First-principles data

| Crystal | Symmetry | Case | Theory | Remark | Result |
|---|---|---|---|---|---|
| LiYGa4 | P-6m2 | electrons | HSE06 + spin-orbit coupling | - | Seebeck coefficient at 900 K (doping 1e+18 per cm³) -33 μV/K; Seebeck coefficient at 900 K (doping 1e+19 per cm³) -33 μV/K; Seebeck coefficient at 900 K (doping 1e+20 per cm³) -39 μV/K; Seebeck coefficient at 900 K (doping 1e+21 per cm³) -64 μV/K |
| Zr2O(PO4)2 | Cmce | holes | HSE06 + spin-orbit coupling | - | Seebeck coefficient at 900 K (doping 1e+18 per cm³) 816 μV/K; Seebeck coefficient at 900 K (doping 1e+19 per cm³) 618 μV/K; Seebeck coefficient at 900 K (doping 1e+20 per cm³) 420 μV/K; Seebeck coefficient at 900 K (doping 1e+21 per cm³) 225 μV/K |
| hexagonal Ba3Nb6O26Si4 | P-62m, no. 189 | p-type carriers | HSE06 + spin-orbit coupling | The holes are so heavy that they may hop rather than move in bands, which the calculation assumes | Seebeck coefficient at 900 K (doping 1e+18 per cm³) 820 μV/K; Seebeck coefficient at 900 K (doping 1e+19 per cm³) 622 μV/K; Seebeck coefficient at 900 K (doping 1e+20 per cm³) 423 μV/K; Seebeck coefficient at 900 K (doping 1e+21 per cm³) 220 μV/K |
| triclinic Cs2GeLi2O4 | P-1, no. 2 | conduction-band electrons | HSE06 + spin-orbit coupling | - | Seebeck coefficient at 900 K (doping 1e+18 per cm³) -524 μV/K; Seebeck coefficient at 900 K (doping 1e+19 per cm³) -328 μV/K; Seebeck coefficient at 900 K (doping 1e+20 per cm³) -148 μV/K |
| trigonal O6Sn2Zr | P-31m, no. 162 | conduction-band electrons | r2SCAN + spin-orbit coupling | - | Seebeck coefficient at 900 K (doping 1e+18 per cm³) -609 μV/K; Seebeck coefficient at 900 K (doping 1e+19 per cm³) -415 μV/K; Seebeck coefficient at 900 K (doping 1e+20 per cm³) -253 μV/K; Seebeck coefficient at 900 K (doping 1e+21 per cm³) -161 μV/K |
| monoclinic BiO4Te | Cc, no. 9 | conduction-band electrons | HSE06 + spin-orbit coupling | - | Seebeck coefficient at 900 K (doping 1e+18 per cm³) -719 μV/K; Seebeck coefficient at 900 K (doping 1e+19 per cm³) -521 μV/K; Seebeck coefficient at 900 K (doping 1e+20 per cm³) -326 μV/K; Seebeck coefficient at 900 K (doping 1e+21 per cm³) -140 μV/K |
| monoclinic Ca3Si4Sr5 | Pm, no. 6 | conduction-band electrons | r2SCAN + spin-orbit coupling | The undoped crystal's own electrons and holes change the coefficient by 10 μV/K or more up to 10¹⁹ per cm³ at 900 K, and the second set's often at heavier doping and lower temperature too. Those values hang on the gap, and on giving electrons and holes the same relaxation time. r2SCAN usually makes a gap too narrow. HSE06 gives these bands a gap of 0.84 eV | Seebeck coefficient at 900 K (doping 1e+18 per cm³) -317 μV/K; Seebeck coefficient at 900 K (doping 1e+19 per cm³) -323 μV/K; Seebeck coefficient at 900 K (doping 1e+20 per cm³) -173 μV/K; Seebeck coefficient at 900 K (doping 1e+21 per cm³) -93 μV/K |
| rhombohedral CdInPS | R3m, no. 160 | p-type carriers | HSE06 + spin-orbit coupling | - | Seebeck coefficient at 900 K (doping 1e+18 per cm³) 656 μV/K; Seebeck coefficient at 900 K (doping 1e+19 per cm³) 459 μV/K; Seebeck coefficient at 900 K (doping 1e+20 per cm³) 269 μV/K; Seebeck coefficient at 900 K (doping 1e+21 per cm³) 114 μV/K |
| tetragonal Nb2NiRuSn2 | I-42d, no. 122 | p-type carriers | r2SCAN + spin-orbit coupling | The undoped crystal's own electrons and holes change the coefficient by 10 μV/K or more up to 10¹⁹ per cm³ at 600 K and up to 10²⁰ at 900 K, and the second set's often at heavier doping and lower temperature too. Those values, of which some even have their sign reversed, hang on the gap, and on giving electrons and holes the same relaxation time. HSE06 gives these bands a gap of 0.58 eV | Seebeck coefficient at 900 K (doping 1e+18 per cm³) -38 μV/K; Seebeck coefficient at 900 K (doping 1e+19 per cm³) 58 μV/K; Seebeck coefficient at 900 K (doping 1e+20 per cm³) 287 μV/K; Seebeck coefficient at 900 K (doping 1e+21 per cm³) 192 μV/K |
| orthorhombic S3SeZr2 | Pmn2_1, no. 31 | conduction-band electrons | r2SCAN + spin-orbit coupling | The undoped crystal's own electrons and holes change the coefficient by 10 μV/K or more up to 10¹⁸ per cm³ at 900 K, and the second set's often at heavier doping and lower temperature too. Those values hang on the gap, and on giving electrons and holes the same relaxation time. r2SCAN usually makes a gap too narrow. HSE06 gives these bands a gap of 1.45 eV | Seebeck coefficient at 900 K (doping 1e+18 per cm³) -537 μV/K; Seebeck coefficient at 900 K (doping 1e+19 per cm³) -575 μV/K; Seebeck coefficient at 900 K (doping 1e+20 per cm³) -382 μV/K; Seebeck coefficient at 900 K (doping 1e+21 per cm³) -190 μV/K |
| tetragonal Ba4O10Sn3 | I4/mmm, no. 139 | conduction-band electrons | HSE06 + spin-orbit coupling | - | Seebeck coefficient at 900 K (doping 1e+18 per cm³) -506 μV/K; Seebeck coefficient at 900 K (doping 1e+19 per cm³) -309 μV/K; Seebeck coefficient at 900 K (doping 1e+20 per cm³) -126 μV/K |
| monoclinic Ag2HgSeSiTe3 | Cm, no. 8 | conduction-band electrons | HSE06 + spin-orbit coupling | - | Seebeck coefficient at 900 K (doping 1e+18 per cm³) -512 μV/K; Seebeck coefficient at 900 K (doping 1e+19 per cm³) -341 μV/K; Seebeck coefficient at 900 K (doping 1e+20 per cm³) -182 μV/K |
| trigonal AlO8RbS2 | P-3m1, no. 164 | conduction-band electrons | r2SCAN + spin-orbit coupling | - | Seebeck coefficient at 900 K (doping 1e+18 per cm³) -554 μV/K; Seebeck coefficient at 900 K (doping 1e+19 per cm³) -356 μV/K; Seebeck coefficient at 900 K (doping 1e+20 per cm³) -171 μV/K |
| hexagonal Hf2N2Se | P6_3/mmc, no. 194 | conduction-band electrons | r2SCAN + spin-orbit coupling | The undoped crystal's own electrons and holes change the coefficient by 10 μV/K or more up to 10¹⁸ per cm³ at 900 K, and the second set's often at heavier doping and lower temperature too. Those values hang on the gap, and on giving electrons and holes the same relaxation time. r2SCAN usually makes a gap too narrow. HSE06 gives these bands a gap of 1.42 eV | Seebeck coefficient at 900 K (doping 1e+18 per cm³) -541 μV/K; Seebeck coefficient at 900 K (doping 1e+19 per cm³) -397 μV/K; Seebeck coefficient at 900 K (doping 1e+20 per cm³) -207 μV/K; Seebeck coefficient at 900 K (doping 1e+21 per cm³) -68 μV/K |
| rhombohedral O24P6SrTi4 | R-3, no. 148 | conduction-band electrons | r2SCAN + spin-orbit coupling | The electrons are so heavy that they may hop rather than move in bands, which the calculation assumes | Seebeck coefficient at 900 K (doping 1e+18 per cm³) -888 μV/K; Seebeck coefficient at 900 K (doping 1e+19 per cm³) -690 μV/K; Seebeck coefficient at 900 K (doping 1e+20 per cm³) -491 μV/K; Seebeck coefficient at 900 K (doping 1e+21 per cm³) -293 μV/K |
| scheelite-type AgO4Tc | - | p-type carriers | HSE06 + spin-orbit coupling | - | Seebeck coefficient at 900 K (doping 1e+18 per cm³) 854 μV/K; Seebeck coefficient at 900 K (doping 1e+19 per cm³) 656 μV/K; Seebeck coefficient at 900 K (doping 1e+20 per cm³) 457 μV/K; Seebeck coefficient at 900 K (doping 1e+21 per cm³) 258 μV/K |